Simulation summary

baddeleyite-type HfO2, Hf-site Sr (SrHf)
functional: HSE06
remark: shallow levels aren't counted
lowest stable net charge: -2 e

monoclinic ZrO2 in P21/c, C on O's site next to La on Zr's site
functional: HSE06
remark: shallow levels aren't counted
lowest stable net charge: -3 e